Calculated properties

PET-OMat-S (machine-learned potential) predicts that a (100)-oriented surface of Sn$_{4}$Cu (space group P4/nbm) (6.3 Å film) has a specific surface energy of 0.33 J/m².
DFT (PBEsol) predicts that a hafnium atom occupying a magnesium lattice site (Hf$_{\mathrm{Mg}}$) in Cu$_{2}$MgSiS$_{4}$ (space group Pmn2$_{1}$) (1 in 4) has a substitutional energy of 2.19 eV.
PBEsol0 predicts that B3 beryllium selenide has a calculated max. energy gap near E$_{F}$ of 4.214 eV and a calculated E$_{LUMO}$ − E$_{HOMO}$ of 4.214 eV. Measurements on it find a band gap of 4.2 eV.
SOGGA predicts that a (101)-oriented surface of Ir$_{3}$Sc$_{2}$Y (space group P4/mmm) (12.3 Å film) (remark: doubtful) has a DOS within ~0.2 eV of E$_{F}$ of 0.484 states/eV per atom.
HISS gives a cobalt atom occupying an aluminum lattice site (Co$_{\mathrm{Al}}$) in H-phase AlTi$_{2}$N (1 in 8) a DOS within ~0.4 eV of E$_{F}$ of 0.297 states/eV per atom.
r2SCAN meta-GGA gives Hf substituting for Zn in ZnTe (space group F-43m) (12.5% Hf) a lattice parameter along the a axis of 6.191 Å, a mean dopant-site bond length (CN = 4) of 2.781 Å and a volume change per atom of 3.833 %.
rMS-RPBEl gives a (001) thin film of Pt$_{3}$La$_{3}$P$_{2}$ (about 8 Å thick (on the ordered crystal's own axes), with Ag for the outermost Pt) a DOS within ~0.2 eV of E$_{F}$ of 0.606 states/eV per atom.
r2SCAN meta-GGA predicts that a (010)-oriented surface of In$_{2}$Pt$_{5}$ (space group Cccm) (12.2 Å film) has a work function of 4.82 eV.
HSE06 hybrid DFT predicts that SnRh$_{2}$Ba (space group P6$_{3}$/mmc) has a DOS within ~0.2 eV of E$_{F}$ of 0.442 states/eV per atom.
PBEsol+DMFT predicts that NbMo$_{2}$VSe$_{8}$ (space group P-6m2) has a largest long-lived d-shell local moment in the paramagnetic state of 0.652 μ_B and a largest instantaneous d-shell moment m$_{inst}$ of 1.904 μ_B.
PBEsol+D3 predicts that SnCs$_{2}$Cl$_{3}$Br (space group I4mm) has a conduction-band effective mass of 0.27 m_0.
HSE06 hybrid DFT gives MoYN$_{3}$ (space group C2/c) a median optical transition energy of 6.094 eV.
r2SCAN meta-GGA predicts that a (010)-oriented surface of AlWO$_{4}$ (space group Cmmm) (13.3 Å film) has a work function of 5.19 eV.
DFT (PBEsol) gives a (110)-oriented surface of VTiC (space group I-42d) (7.3 Å film) a work function of 3.20 eV.
DFT (PBEsol) predicts that a (311)-oriented surface of fluorite-type In$_{2}$Au (7.9 Å film) has a work function of 4.30 eV.
optB88-vdW predicts that Ir$_{7}$Fe$_{5}$ (space group Cmmm) (remark: not the ground state) has a net spin moment of 0.99 μ_B/atom.
r2SCAN meta-GGA gives Be$_{2}$Ge$_{2}$P$_{3}$Sb (space group C2) a lattice parameter along the a axis of 11.97 Å, a lattice constant b of 5.357 Å, a unit cell dimension c of 5.362 Å, a ρ$_{calc}$ of 4.079 g/cm^3, a mean nearest-neighbour (NN) spacing of 2.247 Å and an angle β between the conventional lattice vectors a and c of 116.5 degrees.
HSE06 hybrid DFT predicts that Ag$_{5}$CdY$_{3}$Sr$_{6}$ (space group Cmmm) (close pair) has a DOS within ~0.4 eV of E$_{F}$ of 0.728 states/eV per atom.
HISS predicts that In3AlAs4 (space group P3m1) has a calculated minimum direct band gap of 1.147 eV.
rVV10 predicts that SnTaSe$_{4}$ (space group C2/m) has an E$_{f}$ of -0.51 eV/atom.
r2SCAN meta-GGA gives an iridium atom occupying a silicon lattice site (Ir$_{\mathrm{Si}}$) in CrB-type scandium monosilicide (space group Cmcm) (1 in 14) a DOS within ~0.4 eV of E$_{F}$ of 0.545 states/eV per atom.
HSE03 gives a (10-10)-oriented surface of Ga$_{3}$FeMg$_{2}$ (space group P6$_{3}$/mmc) (4.5 Å film) (remark: doubtful) a work function of 3.99 eV.
HSE06 hybrid DFT gives fluorite calcium difluoride a calculated max. energy gap near E$_{F}$ of 9.350 eV and a calculated E$_{LUMO}$ − E$_{HOMO}$ of 9.350 eV. In the lab, CaF2 (Fm-3m) shows a band gap of 12.1 eV (bulk).
DFT-LDA gives SrCO$_{3}$ (strontium carbonate) (space group P2$_{1}$/m) a directionally averaged hole effective mass (harmonic mean) of 2.017 m_0.
r2SCAN meta-GGA gives Fr3Cu3Sb2 (space group R-3m) an elastic modulus C$_{33}$ of 35.86 GPa, an elastic modulus C$_{44}$ of 7.42 GPa, a polycrystalline Poisson's ratio ν (Hill average) of 0.365, an isotropic aggregate V$_{P}$ of 2.005 km s⁻¹, a polycrystalline shear wave velocity of 0.925 km s⁻¹ and a Θ$_{D}$ (elastic) of 93.34 K.
HSE06 hybrid DFT predicts that the neutral strontium vacancy (V$_{\mathrm{Sr}}$) in Zn$_{4}$MgSr$_{2}$Si$_{3}$ (space group P-4m2) (30-atom cell, from the pure elements) (remark: doubtful: it includes the strain energy of another functional's geometry) has a formation energy of 3.11 eV.
r2SCAN meta-GGA predicts that a neutral Sb-on-Al antisite in Zr5AlSb3 (space group P63/mcm) (36-atom cell) has an average outward relaxation of the first-neighbor shell around the defect of 0.062 Å and a largest host-atom relaxation distance of 0.065 Å.
DFT (PBEsol) gives MoTi$_{4}$N$_{4}$ (space group I4/m) a DOS within ~0.2 eV of E$_{F}$ of 0.318 states/eV per atom, a Voigt–Reuss–Hill shear modulus of 179.2 GPa, a VRH-averaged elastic modulus E of 442.3 GPa, an elastic modulus C$_{11}$ of 560.5 GPa, an elastic modulus C$_{12}$ of 167.2 GPa and an elastic modulus C$_{13}$ of 114.1 GPa.
DFT (PBEsol) predicts that ThLi$_{2}$K$_{2}$S$_{4}$ (space group C2/m) (remark: without LO-TO splitting) has an ω$_{max}$(Γ) of 408 cm^-1.
r2SCAN meta-GGA gives the neutral aluminum vacancy (V$_{\mathrm{Al}}$) in Al$_{3}$CoMg$_{2}$ (space group P6$_{3}$/mmc) (36-atom cell) a DOS within ~0.4 eV of E$_{F}$ of 0.485 states/eV per atom.
BEEF-vdW predicts that a neutral Si vacancy (9-fold site) in La2PtSi2 (space group C2/m) (30-atom cell) has a DOS within ~0.4 eV of E$_{F}$ of 0.743 states/eV per atom.
vdW-DF gives KInF3 (space group R-3) a Voigt–Reuss–Hill shear modulus of 7.23 GPa, a VRH-averaged elastic modulus E of 20.05 GPa, an elastic modulus C$_{11}$ of 53.19 GPa, an elastic modulus C$_{12}$ of 31.36 GPa, an elastic modulus C$_{13}$ of 18.03 GPa and an elastic modulus C$_{33}$ of 36.18 GPa.